{"formula": "Ni3Ga", "case": "thin (111)-oriented layer, ≈8 Å thick, Ga → Ge substitution at the outermost Ga sites", "xc": "DFT (PBEsol)", "remark": "doubtful", "density of states within about 0.2 eV of the Fermi level [states/eV per atom]": 1.068, "largest spin moment on one atom [μB]": 0.223}
{"formula": "TiCrC2", "sg": "R-3m", "xc": "DFT (PBEsol)", "density of states within about 0.2 eV of the Fermi level [states/eV per atom]": 0.479, "mean Fermi velocity [10⁵ m/s]": 2.878}
{"formula": "TaNbP2", "sg": "Pmm2", "xc": "DFT (PBEsol)", "remark": "doubtful", "density of states within about 0.2 eV of the Fermi level [states/eV per atom]": 0.099}
{"formula": "RhAl3", "sg": "Pm-3m", "xc": "DFT (PBEsol)", "density of states within about 0.2 eV of the Fermi level [states/eV per atom]": 0.309, "mean Fermi velocity [10⁵ m/s]": 6.262}
{"formula": "L12 AuAg3(1 1 1) surface", "case": "thickness t = 9.4 Å", "xc": "PBEsol+D3(BJ)", "remark": "doubtful", "density of states within about 0.2 eV of the Fermi level [states/eV per atom]": 0.211}
{"formula": "C11b CuZr2(0 0 1) surface", "case": "thickness t = 16.6 Å", "xc": "r2SCAN meta-GGA", "density of states within about 0.2 eV of the Fermi level [states/eV per atom]": 1.268}
{"formula": "HfNb2(11-20) surface", "sg": "P-3m1", "case": "thickness t = 9.4 Å", "xc": "DFT (PBEsol)", "density of states within about 0.2 eV of the Fermi level [states/eV per atom]": 1.411}
{"formula": "Co", "sg": "Fm-3m", "case": "(111) surface, 8.1 Å film", "xc": "DFT-LDA", "density of states within about 0.2 eV of the Fermi level [states/eV per atom]": 0.856, "spin polarisation near the Fermi level [%]": -62.58, "largest spin moment on one atom [μB]": 1.715}
{"formula": "D022 VAl3", "sg": "I4/mmm", "case": "(100) surface, 5.7 Å film", "xc": "DFT (PBE)", "density of states within about 0.2 eV of the Fermi level [states/eV per atom]": 0.750}
{"formula": "CrCo", "sg": "P4/mmm", "case": "(110) surface, 3.5 Å film", "xc": "DFT (PBE)", "remark": "doubtful", "density of states within about 0.2 eV of the Fermi level [states/eV per atom]": 1.437}
{"formula": "beta-tin-type indium antimonide(1 0 0) surface", "sg": "I-4m2", "case": "thickness t = 5.8 Å", "xc": "DFT (PBEsol)", "density of states within about 0.2 eV of the Fermi level [states/eV per atom]": 0.379}
{"formula": "Ag2CuSn(1 0 0) surface", "sg": "Pmn2_1", "case": "thickness t = 9.2 Å", "xc": "DFT (PBEsol)", "density of states within about 0.2 eV of the Fermi level [states/eV per atom]": 0.248}
{"formula": "BiSbTe3(1 0 0) surface", "sg": "Immm", "case": "thickness t = 4.6 Å", "xc": "DFT (PBE)", "remark": "doubtful", "density of states within about 0.2 eV of the Fermi level [states/eV per atom]": 0.310}
{"formula": "RuNi3", "sg": "Pmmn", "case": "(100) surface, 8.2 Å film", "xc": "DFT (PBE)", "density of states within about 0.2 eV of the Fermi level [states/eV per atom]": 1.731}
{"formula": "Ti5VN6(1 0 0) surface", "sg": "C2/m", "case": "thickness t = 12.6 Å", "xc": "r2SCAN meta-GGA", "density of states within about 0.2 eV of the Fermi level [states/eV per atom]": 0.440}
{"formula": "Hf2Zr2CN3(11-20) surface", "sg": "P-3m1", "case": "thickness t = 4.7 Å", "xc": "DFT-LDA", "density of states within about 0.2 eV of the Fermi level [states/eV per atom]": 0.705}
{"formula": "Pt2Si", "sg": "Pnma", "case": "(010) surface, 7.3 Å film", "xc": "DFT (PBEsol)", "remark": "doubtful", "density of states within about 0.2 eV of the Fermi level [states/eV per atom]": 0.317}
{"formula": "Cu2HfP2", "sg": "P-3m1", "xc": "DFT (PBEsol)", "density of states within about 0.2 eV of the Fermi level [states/eV per atom]": 0.128}
{"formula": "Hf2TiC3(1 1 0) surface", "sg": "I4/mmm", "case": "thickness t = 4.5 Å", "xc": "DFT (PBEsol)", "density of states within about 0.2 eV of the Fermi level [states/eV per atom]": 0.181}
{"formula": "ThRu2B2(0 0 1) surface", "sg": "Fddd", "case": "thickness t = 5.0 Å", "xc": "DFT (PBEsol)", "density of states within about 0.2 eV of the Fermi level [states/eV per atom]": 0.368}
{"formula": "AlCu", "case": "thin (100)-oriented layer, ≈11 Å thick, Al → Ti substitution at the outermost Al sites", "xc": "DFT (PBEsol)", "density of states within about 0.2 eV of the Fermi level [states/eV per atom]": 0.528, "spin polarisation near the Fermi level [%]": -16.32, "largest spin moment on one atom [μB]": 0.909}
{"formula": "CsRb(0 1 0) surface", "sg": "P2_1/m", "case": "thickness t = 16.8 Å", "xc": "DFT (PBE)", "remark": "doubtful: the k-mesh, or the interpolation on it, may be too coarse", "density of states within about 0.2 eV of the Fermi level [states/eV per atom]": 0.786}
{"formula": "rhombohedral antimony(11-20) surface", "sg": "R-3m", "case": "thickness t = 4.3 Å", "xc": "DFT (PBEsol)", "density of states within about 0.2 eV of the Fermi level [states/eV per atom]": 0.284}
{"formula": "PtGe2", "sg": "Pnnm", "case": "(001) surface, 5.8 Å film", "xc": "DFT (PBEsol)", "density of states within about 0.2 eV of the Fermi level [states/eV per atom]": 0.507}